Calculated properties

HSE06 predicts that MgMn$_{2}$P$_{2}$O$_{8}$F$_{2}$ [P-1] has a calculated minimum vertical gap between the valence and conduction bands of 3.39 eV.

HSE06 gives CaGeP$_{2}$ [I-42d] a calculated minimum vertical gap between the valence and conduction bands of 2.33 eV and a calculated energy gap including spin-orbit interaction of 1.51 eV.

HSE06 gives ZnCuF$_{4}$ [C2/c] a calculated minimum vertical gap between the valence and conduction bands of 5.40 eV.

HSE06 gives Ba2SnP2 [P21/c] a calculated minimum vertical gap between the valence and conduction bands of 0.81 eV, a calculated energy gap including spin-orbit interaction of 0.78 eV and a calculated minimum direct band gap with spin-orbit coupling of 0.80 eV.

r²SCAN+rVV10 predicts that C$_{4}$H$_{10}$Cu$_{2}$I$_{2}$N$_{2}$ [C2/c] has a calculated minimum vertical gap between the valence and conduction bands of 2.52 eV and a calculated energy gap including spin-orbit interaction of 2.52 eV.

HSE06 gives Ni$_{4}$Hf$_{3}$Sb$_{4}$ [I-42m] a calculated minimum vertical gap between the valence and conduction bands of 1.29 eV, a calculated energy gap including spin-orbit interaction of 0.84 eV and a calculated minimum direct band gap with spin-orbit coupling of 1.24 eV.

r2SCAN predicts that Na3Cm2(BO3)3 [Amm2] has a calculated minimum vertical gap between the valence and conduction bands of 3.52 eV.

r²SCAN+rVV10 gives ZrNp$_{3}$Cs$_{3}$S$_{8}$ [R-3m] a calculated minimum vertical gap between the valence and conduction bands of 0.13 eV and a calculated energy gap including spin-orbit interaction of 0.00 eV.

HSE06 predicts that AuClF$_{2}$ [Pnna] has a calculated minimum vertical gap between the valence and conduction bands of 3.40 eV, a calculated energy gap including spin-orbit interaction of 3.41 eV and a calculated minimum direct band gap with spin-orbit coupling of 3.41 eV.

HSE06 gives SnAs$_{2}$O$_{4}$ [P2$_{1}$/c] a calculated minimum vertical gap between the valence and conduction bands of 3.46 eV, a calculated energy gap including spin-orbit interaction of 3.45 eV and a calculated minimum direct band gap with spin-orbit coupling of 3.45 eV.

HSE06 predicts that SeOF [P1] has a calculated minimum vertical gap between the valence and conduction bands of 3.79 eV and a calculated energy gap including spin-orbit interaction of 3.29 eV.

r²SCAN+rVV10 gives AuAg$_{2}$TlBr$_{8}$ [P-1] a calculated minimum vertical gap between the valence and conduction bands of 1.06 eV and a calculated energy gap including spin-orbit interaction of 0.89 eV.

HSE06 gives Pu$_{2}$Li$_{3}$Cl$_{8}$ [P-1] a calculated minimum vertical gap between the valence and conduction bands of 0.42 eV.

HSE06 predicts that NpSc$_{2}$YO$_{8}$ [Cmmm] has a calculated minimum vertical gap between the valence and conduction bands of 2.67 eV, a calculated energy gap including spin-orbit interaction of 2.46 eV and a calculated minimum direct band gap with spin-orbit coupling of 2.48 eV.

r²SCAN+U gives CrRb$_{2}$F$_{6}$ [Fm-3m] a calculated minimum vertical gap between the valence and conduction bands of 1.29 eV.

HSE06 gives C$_{13}$H$_{19}$ClO$_{3}$ [P-1] a calculated minimum vertical gap between the valence and conduction bands of 5.34 eV and a calculated energy gap including spin-orbit interaction of 5.34 eV.

HSE06 gives AmOI [P4/nmm] a calculated minimum vertical gap between the valence and conduction bands of 2.15 eV.

HSE06 predicts that vacancy-ordered double perovskite TiK2Cl6 has a calculated minimum vertical gap between the valence and conduction bands of 3.40 eV and a calculated energy gap including spin-orbit interaction of 3.37 eV.

HSE06 predicts that CoLiS$_{2}$ [P-3m1] has a calculated minimum vertical gap between the valence and conduction bands of 2.52 eV and a calculated energy gap including spin-orbit interaction of 1.79 eV.

HSE06 gives elpasolite ScAgCs$_{2}$Br$_{6}$ a calculated minimum vertical gap between the valence and conduction bands of 4.30 eV and a calculated energy gap including spin-orbit interaction of 4.05 eV.

HSE06 gives InYbCaS$_{4}$ [Pnma] a calculated minimum vertical gap between the valence and conduction bands of 2.20 eV.

HSE06 gives CuScSnSe3 [P21/m] a calculated minimum vertical gap between the valence and conduction bands of 1.73 eV, a calculated energy gap including spin-orbit interaction of 1.51 eV and a calculated minimum direct band gap with spin-orbit coupling of 1.71 eV.

GW (G0W0@r²SCAN) gives Cd$_{2}$HgTe$_{3}$ [Cc] a calculated minimum vertical gap between the valence and conduction bands of 1.05 eV, a Z factor at the valence band edge of 0.73, a QP weight at the CBM of 0.75, a calculated energy gap including spin-orbit interaction of 0.79 eV and a calculated minimum direct band gap with spin-orbit coupling of 0.79 eV.

HSE06 predicts that SrCr2(SeO3)4 [P2/m] has a calculated minimum vertical gap between the valence and conduction bands of 4.76 eV.